First-principles data

When CoFCl in P2<sub>1</sub>/m (spins up-down-up-down) is calculated with rev-vdW-DF2, the theoretical VBM–CBM gap is 0.3 eV.
We ran DFT (LDA) on the magnesium copper fluoride MgCu<sub>2</sub>F<sub>8</sub> in I422 and found that its m<sub>h</sub>* (harmonic average over directions) is 3.500 m_0.
When the ruthenium nitride Ru<sub>2</sub>N in I4<sub>1</sub>/amd is calculated with r2SCAN+rVV10, the volume is 11 Å³/atom.
When the radium strontium mercury arsenide RaSr<sub>2</sub>Hg<sub>6</sub>As<sub>6</sub> in P-31m is calculated with DFT-r2SCAN, the formation energy per atom is -0.5 eV per atom.
When Ga2SeTe2 in Imm2 is calculated with DFT-HSE06, the distance from tellurium to the furthest atom in its first coordination sphere is 2.670 Å.
We ran DFT-r2SCAN on HfV2In in P4/mmm (on the lattice of HfZr2In) and found that its S-wave velocity of the polycrystalline material is 2.198 km s⁻¹ and its elastic-constant Debye temperature T<sub>D</sub> is 256.5 K.
We ran HSE06+D3(BJ) on Nb2MoVS8 in Pmm2 and found that its electronic density of states near the Fermi level (within about 0.4 eV) is 0.137 states/eV per atom and its maximum atom-resolved spin moment is 1.414 μB.
When the magnesium zinc cadmium oxide Mg<sub>2</sub>ZnCdO<sub>4</sub> in C2/m (on the lattice of Mg2ZnGeO4) is calculated with DFT (LDA), the theoretical E<sub>g</sub>^dir is 2.206 eV.
We ran WC on the manganese palladium bismuth antimonide Mn<sub>2</sub>Pd<sub>12</sub>BiSb in I4/mmm (spins ferromagnetic) and found that its electronic density of states near the Fermi level (within about 0.4 eV) is 0.686 states/eV per atom, its spin polarization near E<sub>F</sub> is 9.63 % and its maximum atom-resolved spin moment is 3.984 μB.
We ran DFT-r2SCAN on Sc6InGaAl4N12 in Cm and found that its volume is 13 Å³/atom.
We ran DFT-HSE06 on YGaO3 in R3c and found that its theoretical VBM–CBM gap is 5.6 eV.
When lead metaborate in Cccm is calculated with DFT-r2SCAN, the onset of the high-absorption region (α ≥ 10/μm) is 3.610 eV, the optical reflectance for 589 nm light is 11.40 %, the real refractive index (589 nm) is 2.019, the k at 589 nm is 0.000, the real refractive index (193 nm) is 2.409 and the k at 193 nm is 0.748.
When Sc6CoNi in Pmmm is calculated with DFT-PBEsol, the volume is 19 Å³/atom.
When RbPtF6 in R-3m is calculated with DFT-r2SCAN, the electronic density of states near the Fermi level (within about 0.2 eV) is 1.460 states/eV per atom.
We ran HSE06@PBE on B<sub>2</sub>PAs in P3m1 (+2.4% biaxial strain in the (0001) plane) and found that its theoretical VBM–CBM gap is 1.6 eV.
We ran DFT-HSE06 on intermetallic NiPd<sub>2</sub>Fe in P4/mmm (+1% biaxial strain in the (001) plane) and found that its net magnetization is 1.3 Bohr magnetons per atom.